Calculated properties

Formula; Space group; Case; Functional; Remark; Result
amorphous InGaZnO4 cooled from the melt at 270 K/ps; -; "In atom (neighbours O at 2.05, 2.14, 2.17, 2.22 and 2.27 Å; nearest metal In at 3.22 Å; 4.26 Å from the defect) at an O vacancy (charge +1; the missing O was bonded to 3 In and 1 Ga; nearest metals In at 1.5 Å, In at 2.1 Å, In at 2.4 Å, Ga at 2.8 Å and In at 3.6 Å)"; LAK on r2SCAN geometries; "a learned potential made the glass; this form is never the stable one in HSE06"; "net s spin on the atom (in its PAW sphere) 0.005 electrons; net p spin on the atom (in its PAW sphere) 0.003 electrons; net d spin on the atom (in its PAW sphere) 0.001 electrons"
clean Mo(110); -; "surface Mo atom (bonded to 2 H and 10 Mo, and to Si of the adsorbate; 0.1 Å above the adsorbate-free surface's top heavy atom; one of 2 alike) beside reacted SiH4 (split into SiH (on Mo) and 3 × H (on Mo)), adsorbed at a surface density of 0.89 × 10¹⁴ per cm²"; RPBE ΔSCF on r2SCAN+rVV10 geometries; "its lab check passed, but had no case like this; other products may be lower"; "core-level Mo 3d5/2 binding energy (from the Fermi level, calibrated to one measured line) 227.83 eV; core-level Mo 3d5/2 binding-energy shift (relative to the substrate's own line) -0.07 eV"
third intermediate in the aqueous cleavage of the Si-N bond of Si(NH2)3-N(SiH3)2 (a cluster model of silicon nitride) by H2SO4; -; "3 further explicit waters, etchant at 1 mol/L, its parts already together, associative path; at this point: adduct"; B3LYP-D4/C-PCM; -; "Si-N distance (bond to the leaving group) 1.730 Å; Si-O distance (new bond) 1.632 Å; angle between the new bond and the bond to the leaving group 118 degrees"
the gas-phase reaction HfCl4(NMe3) → HfCl4 + NMe3; -; -; r2SCAN-D4//PBE0-D3(BJ); not checked against measurements; bond dissociation enthalpy at 298 K 91.3 kJ/mol
SiH2Cl2 on the GaN(0001) surface with 3/4 ML NH2 and 1/4 ML NH3 on the top Ga atoms; -; non-dissociative adsorption, θ = 0.95 nm⁻²; r2SCAN+rVV10; the slab has an unscreened polarization field; "net Bader charge on the adsorbate 0.00 e; vacuum level shift on adsorption -0.15 eV"
otherwise clean Ge (001)-2×1 surface with −1.5% in-plane lattice strain; -; reaction Cl* + H* → HCl(g) (recombinative desorption) at the two atoms of one dimer (Ge-Cl and Ge-H), periodic surface cell, 2.48 nm²; transition-state theory on RPBE//r2SCAN+rVV10; "r2SCAN+rVV10 missed its lab check on barriers; the products lie above the transition state"; "log10 of the rate constant of crossing the barrier in s⁻¹ (300 °C) 1.1; log10 of the rate constant of crossing the barrier in s⁻¹ (400 °C) 2.9; log10 of the rate constant of crossing the barrier in s⁻¹ (500 °C) 4.2"
amorphous In-Ga-O with In:Ga = 1:1; -; "O atom (bonded to 1 In and 2 Ga; to 2 In and 1 Ga without the defect; 1.98 Å from the defect) at an O vacancy holding one H (charge +1; as H on metal; the missing O was bonded to 1 In and 2 Ga; nearest metals Ga at 1.8 Å, Ga at 2.2 Å, In at 2.5 Å, Ga at 2.8 Å and In at 3.6 Å)"; DFT (r2SCAN); "such values missed their lab check; a learned potential made the glass"; "quadrupole coupling C_Q of ¹⁷O 6.39 MHz; field-gradient asymmetry η 0.21"
alpha-quartz SiO2; P3_221, No. 154; Ge-C pair (Ge(Si)–C(Si)), q = +1, S = 1/2, approximately C1 symmetry; hybrid DFT (HSE06); -; "net spin on all the C atoms 0.00 electrons; net spin on all the Ge atoms 0.00 electrons; net spin on all the O atoms 1.00 electrons; net spin on all the Si atoms 0.00 electrons"
reaction Ru(cyclo[CCHCHCHCH])(Cp)* → Ru(Cp)* + cyclo[CCHCHCHCH]* on Ru(10-15); -; -; RPBE//rev-vdW-DF2; -; activation barrier from the adsorbed reactant 0.49 eV
proton bound to O at the 180° domain wall on (100) in tetragonal PbTiO3; -; a and b fixed to the SrTiO3 lattice, q = +1, defect site (0.5, 0.5, 0) in the paraelectric reference cell, 65 Å² of wall per defect; LDA on r2SCAN+rVV10 geometries; "not checked against measurements; uncorrected for its images' field, which can attract the wall"; "binding energy to the wall (positive if they attract) 0.174 eV; size of its energy difference between the two domains 0.002 eV"
the reaction RhCl3* + Si* → RhCl2* + SiCl* on Rh(111); -; -; rev-vdW-DF2; "this method missed its lab check; the barrier may be too low, as DFT didn't follow the whole path"; activation barrier from the separately adsorbed reactants 0.20 eV
gas-phase dissociative ionization e⁻ + Sn(iPr)(NMe2)2 → Sn(NMe2)2 + iPr⁺ + 2 e⁻; -; -; B2GP-PLYP-D3(BJ)//ωB97X-D3(BJ); not checked against measurements; thermochemical threshold energy at 0 K 7.91 eV
rock-salt MgO; -; substitutional Cr impurity at the Mg site (Cr(Mg)), dopant-favourable growth limit, (Δμ_Cr, Δμ_Mg) = (0, -1.74) eV with respect to the elements; r2SCAN with HSE06 band edges; "an unsure finite-size correction; not checked against measurements"; formation energy with Fermi level at valence band top (charge +3) -4.58 eV
clean monoclinic HfO2(-111) slab; -; "surface O atom (bonded to 2 Hf, and to C of the adsorbate; 0.1 Å above the adsorbate-free surface's top heavy atom) beside reacted hexafluorobutadiene (split into C4F5 (on Hf and O) and F (on Hf)), adsorbed at a surface density of 0.76 × 10¹⁴ per cm²"; HSE06 ΔSCF on r2SCAN+rVV10 geometries; "its lab check passed, but had no case like this; other products may be lower"; "core-level O 1s binding energy (from the vacuum level of the adsorbate-free surface, calibrated to one measured line) 537.63 eV; core-level O 1s binding-energy shift (relative to the substrate's own line) 2.15 eV"
wurtzite-structure GaN with 8.33% of its cation sites occupied by Gd; -; (0001) film, -1% epitaxial strain, one Ga44Gd4N48 SQS supercell, single-domain state; DFT (PBEsol); the same calculation in r2SCAN+rVV10 missed its lab check; piezoelectric constant d33,f of a clamped film (along its normal) 2.55 pm/V
(OH + H)/Si0.5Ge0.5(100) (Si–OH and Ge–H on each dimer, alternate sides of the row); -; "C atom (in C5H8O2; bonded to O and 2 C, and to Ge of the surface) of reacted acetylacetone (enol) (inserted into a surface Ge-Si bond), adsorbed at a surface density of 0.82 × 10¹⁴ per cm²"; PBEsol ΔSCF on r2SCAN+rVV10 geometries; "not checked against measurements; one random arrangement of the alloy; other products may be lower"; core-level C 1s binding-energy shift (relative to C bonded to O and 2 C in gaseous Hacac, 1.25, 1.43 and 1.50 Å from its heavy neighbours) -2.31 eV